Simulation summary

Crystal, Symmetry, Functional, E_f [eV/atom]
MgScSbO₅, No. 15, r²SCAN+rVV10, -2.7
Cu₂Ga₅O₂N, No. 25, r²SCAN, -0.6
MgCoC, No. 194, r²SCAN, 0.3
MoTcBr₇, No. 166, r²SCAN+rVV10, -0.4
BaHf₂O₅, No. 12, r²SCAN, -3.7
SrCu₂O₂, No. 141, r²SCAN+rVV10, -1.5
SrMn3O4, P63mc, r²SCAN+U, -2.2
YPd₃Bi₃, No. 186, r²SCAN+rVV10, -0.5
FeNbO2F4, P21, r²SCAN+U+rVV10, -2.9
Ca₂SnPF₃, No. 129, r²SCAN, -2.8
Mn₃FeGe₃, No. 8, r²SCAN, -0.1
Sr₂Y₂O₅, No. 11, r²SCAN, -3.5
Nb₂InSn, No. 6, r²SCAN, -0.1
Sc2InN3, I4/mmm, r²SCAN, -1.4
AgZrO₃, No. 14, r²SCAN, -2.3
GaHfO2(BO3), Cc, r²SCAN, -2.8